Computed values

We ran HSE06 on Bi2AsSe in R-3m and found that its average DOS within approximately ±0.2 eV of the Fermi level is 0.480 states/eV per atom and its Fermi-surface average of vF is 9.574 10⁵ m/s.
When a neutral Sc-on-Zn antisite in ScZn2Ga in P4/mmm (32-atom cell, from the pure elements) is calculated with LDA (remark: doubtful: it includes the strain energy of another functional's geometry), the formation energy E_f is -0.1 eV.